DFT results

When the mean spectrum of 32 random O atoms in a-In–Ga–Zn–O with cation ratio In:Ga:Zn = 1:2:1 (non-defective, convolved with a 1 eV broadening function, energies calibrated using the peak observed for ZnO) is calculated with r²SCAN with half a core hole (remark: such values missed their lab check; a learned potential made the glass), the O K-edge absorption onset at a cross section of 0.25 Mb is 532.09 eV, the E_centroid (O K-edge XAS, 528–548 eV) is 538.94 eV, the 1st peak energy in O K-XANES (of 2 peaks) is 535.2 eV and the O K-edge photoabsorption peak location (no. 2 of 2) is 537.8 eV.
When an O atom (neighbours Zn at 1.91 Å (which has 4 O), In at 2.12 Å (6 O), In at 2.22 Å (6 O), In at 2.51 Å (6 O)) in a-In–Ga–Zn–O with cation ratio In:Ga:Zn = 5:1:6 (sample from quench run 3, no defects, structurally rearranged to lower energy, line broadening of 1 eV, absolute energy scale set by the measured peak of ZnO) is calculated with LAK with a full core hole on r²SCAN geometries (remark: such values missed their lab check; a learned potential made the glass), the O K-edge absorption onset at a cross section of 0.25 Mb is 531.67 eV, the E_centroid (O K-edge XAS, 528–548 eV) is 538.11 eV, the 1st peak energy in O K-XANES (of 4 peaks) is 533.4 eV, the O K-edge photoabsorption peak location (no. 2 of 4) is 537.6 eV, the energy of the 3rd of 4 peaks in the O K-edge XAS spectrum is 539.0 eV and the location of the 4th of 4 maxima in the O K-edge absorption cross-section is 545.3 eV.
We ran LAK with a full core hole on r²SCAN geometries on an O atom (of a hydroxyl; neighbours Ga at 1.88 Å (which has 4 O), Zn at 2.03 Å (4 O), Zn at 2.14 Å (6 O); H at 1.020 Å; 1.02 Å from the defect) at interstitial H (charge +1; as a hydroxyl; nearest metals Ga at 2.3 Å, Ga at 2.3 Å, Zn at 2.7 Å, In at 2.8 Å and Zn at 3.0 Å) in a-In–Ga–Zn–O with cation ratio In:Ga:Zn = 2:1:2 (1 eV line broadening, absolute energy scale set by the measured peak of ZnO) (remark: such values missed their lab check; a learned potential made the glass) and found that its O K-edge absorption onset at a cross section of 0.25 Mb is 534.50 eV, its E_centroid (O K-edge XAS, 528–548 eV) is 539.89 eV, its 1st peak energy in O K-XANES (of 3 peaks) is 536.5 eV, its O K-edge photoabsorption peak location (no. 2 of 3) is 539.9 eV and its energy of the 3rd of 3 peaks in the O K-edge XAS spectrum is 547.1 eV.
When a random O atom in amorphous InGaZnO4 cooled from the melt at 3 K/ps (free of defects) is calculated with LAK with a full core hole on r²SCAN geometries (remark: such values missed their lab check; a learned potential made the glass), the mean O K-edge absorption onset over the 3 sites bonded to 2 In, 1 Ga and 1 Zn (cross-section threshold 0.25 Mb, 1 eV broadening, calibrated to the measured ZnO peak) is 531.98 eV, the O K-edge absorption onset averaged over the 3 sites bonded to 3 In and 1 Ga (0.25 Mb threshold, 1 eV broadening, calibrated to the measured ZnO peak) is 532.08 eV, the mean O K-edge absorption onset over the 3 sites bonded to 1 In, 1 Ga and 1 Zn (cross-section threshold 0.25 Mb, 1 eV broadening, calibrated to the measured ZnO peak) is 531.88 eV, the center of gravity of the O K-edge absorption from 528 to 548 eV (mean of 32 sites, 1 eV broadening, energy scale calibrated to the measured ZnO peak) is 538.48 eV, the O K-edge NEXAFS centroid position over 528–548 eV, lowest among 32 sites, after broadening by 1 eV and aligning to the peak measured for ZnO is 537.64 eV and the O K-edge XANES centroid energy (max. of 32 sites, range 528–548 eV, broadening 1 eV, calibrated to the expt. ZnO peak) is 539.11 eV.
We ran r²SCAN with a full core hole on an O atom (neighbours In at 2.05 Å (which has 4 O), Zn at 2.12 Å (4 O), Zn at 2.14 Å (5 O), Zn at 2.19 Å (5 O); 2.74 Å from the defect) at an O vacancy (charge 0; the missing O was bonded to 1 In and 3 Zn; nearest metals In at 1.7 Å, Zn at 1.8 Å, Zn at 1.9 Å, Zn at 2.3 Å and Zn at 3.4 Å) in amorphous ternary oxide containing indium and zinc in a mole ratio of 1 to 3 (1 eV line broadening, absolute energy scale set by the measured peak of ZnO) (remark: such values missed their lab check; a learned potential made the glass) and found that its O K-edge absorption onset at a cross section of 0.25 Mb is 530.65 eV, its E_centroid (O K-edge XAS, 528–548 eV) is 537.89 eV, its 1st peak energy in O K-XANES (of 4 peaks) is 533.9 eV, its O K-edge photoabsorption peak location (no. 2 of 4) is 535.2 eV, its energy of the 3rd of 4 peaks in the O K-edge XAS spectrum is 536.6 eV and its location of the 4th of 4 maxima in the O K-edge absorption cross-section is 543.7 eV.
We ran r²SCAN with half a core hole on an O atom (of a hydroxyl; neighbours Zn at 1.99 Å (which has 4 O), Zn at 2.04 Å (5 O), Zn at 2.14 Å (5 O); H at 0.984 Å; 0.98 Å from the defect) at interstitial H (charge +1; as a hydroxyl; nearest metals Zn at 2.3 Å, Zn at 2.4 Å, Zn at 2.4 Å, Zn at 2.6 Å and Zn at 2.7 Å) in a-In–Ga–Zn–O with cation ratio In:Ga:Zn = 1:1:4 (1 eV line broadening, absolute energy scale set by the measured peak of ZnO) (remark: such values missed their lab check; a learned potential made the glass; includes a lasting rearrangement of the glass) and found that its O K-edge absorption onset at a cross section of 0.25 Mb is 534.09 eV, its E_centroid (O K-edge XAS, 528–548 eV) is 540.17 eV, its 1st peak energy in O K-XANES (of 2 peaks) is 539.6 eV and its O K-edge photoabsorption peak location (no. 2 of 2) is 545.1 eV.
When an O atom (neighbours In at 2.07 Å (which has 5 O), In at 2.12 Å (6 O), In at 2.15 Å (6 O)) in amorphous In-Ga-Zn oxide (In:Ga:Zn = 2:1:1) (defect-free, quenched sample 1, 1 eV broadening, energy scale calibrated to ZnO's measured peak) is calculated with r²SCAN with half a core hole (remark: such values missed their lab check; a learned potential made the glass), the O K-edge absorption onset at a cross section of 0.25 Mb is 530.79 eV, the E_centroid (O K-edge XAS, 528–548 eV) is 538.48 eV, the 1st peak energy in O K-XANES (of 5 peaks) is 532.9 eV, the O K-edge photoabsorption peak location (no. 2 of 5) is 537.1 eV, the energy of the 3rd of 5 peaks in the O K-edge XAS spectrum is 539.5 eV and the location of the 4th of 5 maxima in the O K-edge absorption cross-section is 542.8 eV.
We ran r²SCAN with a full core hole on an O atom (neighbours Ga at 1.84 Å (which has 4 O), Zn at 1.91 Å (4 O), In at 2.12 Å (5 O)) in a-In–Ga–Zn–O with cation ratio In:Ga:Zn = 1:1:2 (defect-free, melt-quenched sample 3, broadened by 1 eV, energy scale aligned to the experimental peak of ZnO) (remark: such values missed their lab check; a learned potential made the glass) and found that its O K-edge absorption onset at a cross section of 0.25 Mb is 532.15 eV, its E_centroid (O K-edge XAS, 528–548 eV) is 538.66 eV, its 1st peak energy in O K-XANES (of 2 peaks) is 533.7 eV and its O K-edge photoabsorption peak location (no. 2 of 2) is 537.7 eV.
When an O atom (neighbours Ga at 1.87 Å (which has 4 O), Zn at 1.96 Å (4 O), Zn at 2.04 Å (4 O), In at 2.17 Å (5 O)) in amorphous In-Ga-Zn oxide (In:Ga:Zn = 3:1:2) (defect-free, quenched sample 1, 1 eV broadening, energy scale calibrated to ZnO's measured peak) is calculated with r²SCAN with half a core hole (remark: such values missed their lab check; a learned potential made the glass), the O K-edge absorption onset at a cross section of 0.25 Mb is 532.28 eV, the E_centroid (O K-edge XAS, 528–548 eV) is 539.00 eV and the E_peak of the O K-edge absorption (single peak) is 537.4 eV.
We ran r²SCAN with half a core hole on an O atom (of a hydroxyl; neighbours In at 2.23 Å (which has 6 O), In at 2.28 Å (6 O), In at 2.29 Å (6 O); H at 0.986 Å; 0.99 Å from the defect) at interstitial H (charge +1; as a hydroxyl; nearest metals In at 2.9 Å, In at 2.9 Å, In at 2.9 Å, In at 3.1 Å and In at 3.1 Å) in amorphous In2O3 (1 eV broadening, energy scale calibrated to ZnO's measured peak) (remark: such values missed their lab check; a learned potential made the glass) and found that its O K-edge absorption onset at a cross section of 0.25 Mb is 533.55 eV, its E_centroid (O K-edge XAS, 528–548 eV) is 539.64 eV, its 1st peak energy in O K-XANES (of 2 peaks) is 535.5 eV and its O K-edge photoabsorption peak location (no. 2 of 2) is 540.9 eV.
When an O atom (of a hydroxyl; neighbours In at 2.17 Å (which has 5 O), In at 2.24 Å (6 O), In at 2.33 Å (6 O); H at 0.977 Å; 0.98 Å from the defect) at interstitial H (charge +1; as a hydroxyl; nearest metals In at 2.5 Å, In at 2.6 Å, In at 2.8 Å, Ga at 3.1 Å and In at 3.1 Å) in amorphous In-Ga-Zn oxide (In:Ga:Zn = 4:1:1) (1 eV broadening, energy scale calibrated to ZnO's measured peak) is calculated with r²SCAN with a full core hole (remark: such values missed their lab check; a learned potential made the glass), the O K-edge absorption onset at a cross section of 0.25 Mb is 533.65 eV, the E_centroid (O K-edge XAS, 528–548 eV) is 538.94 eV, the 1st peak energy in O K-XANES (of 2 peaks) is 536.4 eV and the O K-edge photoabsorption peak location (no. 2 of 2) is 538.8 eV.
When an O atom (neighbours Zn at 1.91 Å (which has 4 O), Zn at 2.00 Å (4 O), Zn at 2.03 Å (5 O), In at 2.12 Å (5 O)) in a-In–Ga–Zn–O with cation ratio In:Ga:Zn = 5:1:3 (defect-free, melt-quenched sample 1, broadened by 1 eV, energy scale aligned to the experimental peak of ZnO) is calculated with LAK with a full core hole on r²SCAN geometries (remark: such values missed their lab check; a learned potential made the glass), the O K-edge absorption onset at a cross section of 0.25 Mb is 532.02 eV, the E_centroid (O K-edge XAS, 528–548 eV) is 538.53 eV, the 1st peak energy in O K-XANES (of 2 peaks) is 534.7 eV and the O K-edge photoabsorption peak location (no. 2 of 2) is 544.5 eV.
When an O atom (neighbours Ga at 1.92 Å (which has 4 O), Zn at 1.99 Å (4 O), In at 2.15 Å (5 O), In at 2.48 Å (6 O); 2.55 Å from the defect) at an O vacancy (charge 0; the missing O was bonded to 2 In, 1 Ga and 1 Zn; nearest metals In at 1.4 Å, Ga at 1.7 Å, Zn at 2.5 Å, In at 2.5 Å and In at 3.7 Å) in a-In–Ga–Zn–O with cation ratio In:Ga:Zn = 3:1:1 (1 eV line broadening, absolute energy scale set by the measured peak of ZnO) is calculated with LAK with a full core hole on r²SCAN geometries (remark: such values missed their lab check; a learned potential made the glass), the O K-edge absorption onset at a cross section of 0.25 Mb is 532.03 eV, the E_centroid (O K-edge XAS, 528–548 eV) is 538.37 eV, the 1st peak energy in O K-XANES (of 3 peaks) is 533.8 eV, the O K-edge photoabsorption peak location (no. 2 of 3) is 537.5 eV and the energy of the 3rd of 3 peaks in the O K-edge XAS spectrum is 542.8 eV.
We ran r²SCAN with a full core hole on an O atom (of a hydroxyl; neighbours Zn at 2.03 Å (which has 4 O), Zn at 2.05 Å (5 O), In at 2.26 Å (5 O); H at 0.979 Å; 0.98 Å from the defect) at interstitial H (charge +1; as a hydroxyl; nearest metals Zn at 2.3 Å, Zn at 2.4 Å, Zn at 2.4 Å, In at 2.5 Å and Ga at 3.0 Å) in a-In–Ga–Zn–O with cation ratio In:Ga:Zn = 4:2:3 (1 eV line broadening, absolute energy scale set by the measured peak of ZnO) (remark: such values missed their lab check; a learned potential made the glass) and found that its O K-edge absorption onset at a cross section of 0.25 Mb is 533.62 eV, its E_centroid (O K-edge XAS, 528–548 eV) is 539.16 eV, its 1st peak energy in O K-XANES (of 2 peaks) is 537.0 eV and its O K-edge photoabsorption peak location (no. 2 of 2) is 543.5 eV.
We ran r²SCAN with half a core hole on the mean spectrum of 8 random O atoms in amorphous ternary oxide containing indium and gallium in a mole ratio of 3 to 1 (defect-free, melt-quenched sample 3, broadened by 1 eV, energy scale aligned to the experimental peak of ZnO) (remark: such values missed their lab check; a learned potential made the glass) and found that its O K-edge absorption onset at a cross section of 0.25 Mb is 531.66 eV, its E_centroid (O K-edge XAS, 528–548 eV) is 538.44 eV, its 1st peak energy in O K-XANES (of 2 peaks) is 533.9 eV and its O K-edge photoabsorption peak location (no. 2 of 2) is 538.2 eV.
We ran r²SCAN with a full core hole on an O atom (of a hydroxyl; neighbours Zn at 1.96 Å (which has 5 O), Zn at 2.05 Å (4 O), In at 2.25 Å (5 O); H at 0.976 Å; 0.98 Å from the defect) at interstitial H (charge +1; as a hydroxyl; nearest metals Zn at 2.3 Å, Zn at 2.5 Å, In at 2.7 Å, Zn at 2.7 Å and In at 2.9 Å) in amorphous ternary oxide containing indium and zinc in a mole ratio of 1 to 1 (1 eV line broadening, absolute energy scale set by the measured peak of ZnO) (remark: such values missed their lab check; a learned potential made the glass; includes a lasting rearrangement of the glass) and found that its O K-edge absorption onset at a cross section of 0.25 Mb is 533.90 eV, its E_centroid (O K-edge XAS, 528–548 eV) is 539.37 eV, its 1st peak energy in O K-XANES (of 2 peaks) is 537.4 eV and its O K-edge photoabsorption peak location (no. 2 of 2) is 544.2 eV.